Calculated properties

| Formula | Case | Theory | Remark | Zn 1s BE shift (initial state only) vs. mean Zn BE of the defect-free film [eV] | Initial-state ΔBE(Zn 1s) vs. the same atom without the defect [eV] |
|---|---|---|---|---|---|
| underdense amorphous InGaZnO4 of density 5.24 g/cm³ | Zn atom (bonded to 3 O; to 4 O without the defect; 1.80 Å from the defect) at an O vacancy holding one H (charge -1; as H on metal; the missing O was bonded to 2 In and 2 Zn; nearest metals In at 1.7 Å, Zn at 1.8 Å, In at 2.1 Å, Zn at 2.3 Å and Ga at 3.4 Å) | r2SCAN meta-GGA | not checked against measurements; a learned potential made the glass; it may ionize in a larger cell; metals trap two of the electrons, and in HSE06 such forms are almost never as stable as charge +1; without the cell's charged background, about 0.2 eV higher per unit of positive charge; with the core hole its sign may differ | 0.68 | 0.54 |